Calculated properties

## α-cristobalite SiO2(101) surface with 4.9 NH2/nm², band of the bend of NH bonded to Hf and Si (one mode per cell) at the reacting site after the step N-H* + HfCl4 → N-HfCl3* + HCl, computational cell 1.6 nm² in area
HSE06-D3(BJ) results
remark: not checked against measurements; one of several forms of this termination; the product may have lower forms
infrared intensity (per cell, field normal to the surface): 110 km/mol

## β-phase Si3N4 (0001) surface with areal densities of 6.0 NH2/nm² and 6.0 NH/nm², band of the scissor of NH2 bonded to Si (6 modes per cell) at the reacting site before the step N-MoF5* + NH3 → N-MoF4(NH2)* + HF (earlier: MoF6 binds at N-H and loses F as HF; one surface proton had also moved), computational cell 1.5 nm² in area
DFT-PBEsol results
remark: not checked against measurements
infrared intensity (per cell, field normal to the surface): 150 km/mol

## Si(100)-(2×1), with one NH2 and one H on each dimer, and every NH2 on the same side of the row, band of the symmetric N-H stretch of NH2 bonded to Si (the lower in wavenumber of 2 such; one mode per cell) at the reacting site after the step N-H* + MoO2Cl2 → N-MoO2Cl* + HCl, 1.2 nm² cell
r2SCAN+rVV10 results
remark: not checked against measurements; this method's intensities are noisy on Si and Ge, and weak ones by twofold or more; the product may have lower forms
infrared intensity (per cell, field normal to the surface): 2.8 km/mol